Calculated properties

[r2SCAN meta-GGA] hafnium oxide [Pca21, no. 29], La(Hf)–V(O) pair, in its lowest form at each charge (remark: the supercell may bias an open shell's anisotropy; not checked against measurements): slope of the formation energy with tensile biaxial strain in the (001) plane (charge 0) = -150 meV/%, slope of the formation energy with tensile strain under uniaxial stress along [100] (charge 0) = -52 meV/%
[LAK on r2SCAN geometries] amorphous In-Zn oxide (In:Zn = 1:1), Zn atom (bonded to 4 O; 3.61 Å from the defect) at interstitial H (charge -1; as H on metal; nearest metals Zn at 1.6 Å, Zn at 1.6 Å, In at 2.9 Å, In at 2.9 Å and In at 3.2 Å) (remark: such values missed their lab check; a learned potential made the glass; usually not the lowest form at this charge; includes a lasting rearrangement of the glass; the sign means little, as η is near 1): quadrupole coupling C_Q of ⁶⁷Zn = -22.5 MHz
[DFT-LDA] Mg/Zr co-substituted AlN in the layered hexagonal phase, kept flat, with cation-site fractions of 16.7% and 16.7%, respectively, clamped to the wurtzite phase's (0001) plane at +3% biaxial strain, one quasi-random Al32Mg8Zr8N48 cell (remark: not checked against measurements): lattice constant a = 3.323 Å, lattice constant c = 4.344 Å
[HSE06 hybrid DFT] Mg3CdTe4 [P-43m, no. 215], Bi(Cd), an ordered alloy: emission width at 300 K (hole capture at charge 0) = 0.50 eV
[r2SCAN on HSE06 geometries] 4H-silicon carbide [P63mc, no. 186], Mg(Si)–P(Si) pair, 4H polytype, charge 0, spin 1/2, on the quasi-cubic site of Si and the quasi-cubic site of Si, about C1 symmetry: net spin on all the C atoms = 0.92 electrons, net spin on all the Mg atoms = 0.05 electrons, net spin on all the P atoms = 0.00 electrons, net spin on all the Si atoms = 0.03 electrons
[HSE06 on r2SCAN geometries] amorphous multicomponent oxide with In, Ga and Zn cations in a mole ratio of 4:1:1, In atom (with a share of the trapped electrons; neighbours O at 2.13, 2.23, 2.25 and 2.53 Å; nearest metal In at 2.96 Å; 1.79 Å from the defect) at an O vacancy (charge 0; the missing O was bonded to 4 In; nearest metals In at 1.8 Å, In at 2.1 Å, In at 2.2 Å, In at 2.8 Å and In at 3.5 Å) (remark: such values missed their lab check, which had only other elements; a learned potential made the glass; includes a lasting rearrangement of the glass; the sign means little, as η is near 1): quadrupole coupling C_Q of ¹¹⁵In = 290 MHz, field-gradient asymmetry η = 0.93
[HSE06 hybrid DFT] zinc-blende ZnS [F-43m, no. 216], Ni(Zn), in its lowest form at each charge (remark: not checked against measurements): relaxation volume (charge -1, Fermi level at the valence band top) = -4.4 Å³, relaxation volume (charge -1, Fermi level at the conduction band bottom) = -14.5 Å³, slope of the formation energy with tensile biaxial strain in the (001) plane (charge -1, Fermi level at the valence band top) = 17 meV/%, slope of the formation energy with tensile strain under uniaxial stress along [110] (charge -1, Fermi level at the valence band top, minimum over orientations) = 3 meV/%, slope of the formation energy with tensile strain under uniaxial stress along [110] (charge -1, Fermi level at the valence band top, maximum over orientations) = 14 meV/%
[r2SCAN meta-GGA] amorphous In-Ga-Zn oxide (In:Ga:Zn = 3:1:1), In atom (bonded to 5 O; 3.48 Å from the defect) at an O vacancy holding one H (charge +1; as H on metal; the missing O was bonded to 1 In and 2 Ga; nearest metals Ga at 1.9 Å, Ga at 2.2 Å, In at 2.8 Å, In at 3.4 Å and In at 3.5 Å) (remark: such values missed their lab check, which had only other elements; a learned potential made the glass): quadrupole coupling C_Q of ¹¹⁵In = 169 MHz, field-gradient asymmetry η = 0.63